Within ωB97X-D3(BJ), gaseous BH(NMe2)2 (name: bis(dimethylamino)borane) is found to have a zero-point energy of 4.921 eV.
Within ωB97X-D3(BJ), gaseous ZnMe(StBu)⁻ (doublet, anion of: (tert-butanethiolato)(methyl)zinc) is found to have a zero-point energy of 4.304 eV.